Simulation summary

crystal & space group & case & theory & remark & result \\
\hline
fluorosilicate glass (SiOF) with 7 atomic percent fluorine (model composition Si36F8O68) & - & one NH3 molecule, deepest energy well in a single cell, centered 2.38 Å from the closest atom of the undisturbed matrix, with a closest contact of 1.99 Å between N and Si & r²SCAN on r²SCAN+rVV10 geometries & not checked against measurements; the glass is a bond-switching model & solution energy (from the free gas, negative if bound) -0.44 eV \\
TiSi2 & Fddd, orthorhombic & In_Ti, rich limits from the elemental reference phases or the onset of spontaneous vacancy formation, neglecting secondary compound phases & r2SCAN meta-GGA & not checked against measurements & solution energy (Ti-rich, In from bulk In) 4.40 eV; solution energy (Si-rich, In from bulk In) 2.82 eV \\
Cu & Fm-3m, cubic & Ni_Cu & r2SCAN meta-GGA & not checked against measurements & solution energy (against bulk Ni) 0.06 eV \\
a-SiCN:H with 21 at.% H (modeled as Si46N32C26H28) & - & one H2 molecule, lowest-energy site in one cell, centered 2.34 Å from the nearest atom of the pristine glass, shortest H–H contact 2.17 Å & r²SCAN+rVV10 & not checked against measurements; the glass is a bond-switching model; for the intact gas, which may also react with the glass & solution energy (from the free gas, negative if bound) -0.09 eV; zero-point correction to the solution energy 0.08 eV \\
Si44N62H26 model of a-SiN:H with 20% hydrogen content & - & one Kr atom, deepest energy well in a single cell, centered 2.78 Å from the closest atom of the undisturbed matrix, with a closest contact of 2.79 Å between Kr and H & r²SCAN+rVV10 & not checked against measurements; the glass is a bond-switching model & solution energy (from the free gas, negative if bound) -0.40 eV; zero-point correction to the solution energy 0.01 eV \\
interstitially incorporated Mo in amorphous Ta2O5 & - & charge state q = 0, lowest-energy site per supercell, averaged over supercells & PBEsol on r²SCAN geometries & not checked against measurements; a learned potential made the glass & solution energy (against bulk Mo) 2.61 eV; solution energy (against a free Mo atom) -4.50 eV \\
interstitially incorporated Co in amorphous Si3N4 & - & q = +2, EF = Eg/2 above the VBM, average of the lowest-energy sites of all cells & DD-PBE0 on r²SCAN geometries & not checked against measurements; a learned potential made the glass; the guest binds to a flaw of the glass in some cells & solution energy (against a free Co atom) -2.09 eV \\
Al3Ti & I4/mmm, tetragonal & Ir_Al, energetically preferred inequivalent site, rich-limit μ set by the bulk elements or by vacancies forming spontaneously, secondary compounds excluded & optB86b-vdW on r²SCAN geometries & not checked against measurements & solution energy (Ti-rich, Ir from bulk Ir) -0.88 eV; solution energy (Al-rich, Ir from bulk Ir) -0.35 eV \\
GeS2 with an amorphous structure & - & one Ar atom, deepest energy well in a single cell, centered 3.01 Å from the closest atom of the undisturbed matrix, with a closest contact of 3.46 Å between Ar and S & PBE0-D3(BJ) on r²SCAN+rVV10 geometries & not checked against measurements; a learned potential made the glass & solution energy (from the free gas, negative if bound) -0.11 eV \\
AlNi & Pm-3m, cubic & Ti_Al, rich limits from the elemental reference phases or the onset of spontaneous vacancy formation, neglecting secondary compound phases & RPBE on r²SCAN geometries & not checked against measurements & solution energy (Ni-rich, Ti from bulk Ti) -0.90 eV; solution energy (Al-rich, Ti from bulk Ti) 0.14 eV \\
interstitial Ru in amorphous SiOCN containing 11% H & - & q = +1, EF = Eg/2 above the VBM, average of the lowest-energy sites of all cells & DD-PBE0 on r²SCAN geometries & not checked against measurements; the glass is a bond-switching model; this method may prefer other sites & solution energy (against a free Ru atom) -1.57 eV \\
MoP & P-6m2, hexagonal & Co_Mo & r2SCAN meta-GGA & not checked against measurements & solution energy (against bulk Co and bulk Mo) 1.65 eV \\
regular-density glassy SiO2 (structure created by bond switching) & - & one N2 molecule, deepest energy well in a single cell, centered 3.25 Å from the closest atom of the undisturbed matrix, with a closest contact of 3.13 Å between N and O & rev-vdW-DF2 on r²SCAN+rVV10 geometries & not checked against measurements; the glass is a bond-switching model & solution energy (from the free gas, negative if bound) -0.28 eV \\
Al2Cu & I4/mcm, tetragonal & Pd_Cu & optB86b-vdW on r²SCAN geometries & not checked against measurements & solution energy (against bulk Pd and bulk Cu) -1.12 eV \\
Ti5Si3 & P6_3/mcm, hexagonal & Co_Si & RPBE on r²SCAN geometries & not checked against measurements & solution energy (against bulk Co and bulk Si) 1.83 eV \\
Ta & Im-3m, cubic & Cu_Ta & optB86b-vdW on r²SCAN geometries & not checked against measurements & solution energy (against bulk Cu) 0.71 eV \\
Si42C10O64 model of amorphous silicon oxycarbide containing 9 at.% carbon and no hydrogen & - & one Ne atom, deepest energy well in a single cell, centered 3.03 Å from the closest atom of the undisturbed matrix, with a closest contact of 3.04 Å between Ne and O & r²SCAN on r²SCAN+rVV10 geometries & not checked against measurements; the glass is a bond-switching model & solution energy (from the free gas, negative if bound) -0.05 eV \\
CoAl & Pm-3m & interstitial O, most stable site, O next to 2 Co and 4 Al, O taken from O2 gas & r²SCAN+rVV10 on rescaled r²SCAN geometries & not checked against measurements; run without spin, though r2SCAN would give the crystal moments & solution energy (without zero-point energy) 0.05 eV; solution energy (with zero-point energy from r2SCAN) 0.07 eV \\
Al3Nb & I4/mmm, tetragonal & F_i, most favorable position, F surrounded by 2 Al and 1 Nb atoms, with respect to F in gaseous F2 & r²SCAN+rVV10 on rescaled r²SCAN geometries & not checked against measurements & solution energy (without zero-point energy) -0.77 eV; solution energy (with zero-point energy from r2SCAN) -0.73 eV \\
Ti2N & P4_2/mnm, tetragonal & Al_i & r2SCAN meta-GGA & not checked against measurements & solution energy (against bulk Al) 4.78 eV \\
RuSi & Pm-3m, cubic & F_i, energetically most favorable site, F–Si coordination number 1, host Si moved off regular sites, F supplied by HF releasing H2 & r²SCAN+rVV10 on rescaled r²SCAN geometries & not checked against measurements & solution energy (without zero-point energy) 5.15 eV; solution energy (with zero-point energy from r2SCAN) 5.12 eV \\
interstitially incorporated Ru in amorphous Ru50Zr50 & - & atom relaxed after insertion at the largest voids, unweighted mean over sites & PBEsol on r²SCAN geometries & not checked against measurements; a learned potential made the glass & solution energy (against bulk Ru) -0.08 eV; solution energy at the easiest hop's saddle (against bulk Ru) 1.09 eV \\
TaN & P-6m2 & Al on N's site, rich limits set by the pure elements or spontaneous vacancies, ignoring other compounds & RPBE on r²SCAN geometries & not checked against measurements; may not be converged with the cell's size & solution energy (Ta-rich, Al from bulk Al) 6.72 eV; solution energy (N-rich, Al from bulk Al) 8.61 eV \\
ScAl3 & Pm-3m, cubic & In_Sc, rich limits from the elemental reference phases or the onset of spontaneous vacancy formation, neglecting secondary compound phases & RPBE on r²SCAN geometries & not checked against measurements & solution energy (Al-rich, In from bulk In) 1.60 eV; solution energy (Sc-rich, In from bulk In) 3.35 eV \\
amorphous Al2SiO5 & - & one Ar atom, at one cell's lowest site, centred 2.45 Å from the nearest atom of the undisturbed glass, closest contact Ar to O 2.71 Å & PBE0-D3(BJ) on r²SCAN+rVV10 geometries & not checked against measurements; a learned potential made the glass & solution energy (from the free gas, negative if bound) 0.82 eV \\
AlTa2C & P6_3/mmc, hexagonal & Ru_Ta & RPBE on r²SCAN geometries & not checked against measurements & solution energy (against bulk Ru and bulk Ta) 1.48 eV \\
interstitially incorporated Mo in amorphous Nb2O5 & - & charge state q = 0, lowest-energy site per supercell, averaged over supercells & PBEsol on r²SCAN geometries & not checked against measurements; a learned potential made the glass & solution energy (against bulk Mo) 0.54 eV; solution energy (against a free Mo atom) -6.58 eV \\
Ti2AlN & P63/mmc & Mo on Ti's site & optB86b-vdW on r²SCAN geometries & not checked against measurements & solution energy (against bulk Mo and bulk Ti) 1.57 eV \\
ZrN & Fm-3m, cubic & Zn_N, rich limits from the elemental reference phases or the onset of spontaneous vacancy formation, neglecting secondary compound phases & optB86b-vdW on r²SCAN geometries & not checked against measurements & solution energy (Zr-rich, Zn from bulk Zn) 3.11 eV; solution energy (N-rich, Zn from bulk Zn) 5.93 eV \\
Ru & P63/mmc & P trapped at a vacancy, P next to 12 Ru, including the vacancy's formation, P taken from PH3 with release of H2 & r2SCAN meta-GGA & not checked against measurements & solution energy (without zero-point energy) 0.36 eV; solution energy (with zero-point energy) 0.14 eV \\
TiN & Fm-3m, cubic & Ag_i & RPBE on r²SCAN geometries & not checked against measurements & solution energy (against bulk Ag) 11.96 eV \\
an extra Ga atom in amorphous Ti42C17N41 & - & relaxed from the largest voids, mean over sites & RPBE on r²SCAN geometries & not checked against measurements; a learned potential made the glass & solution energy (against bulk Ga) 0.96 eV \\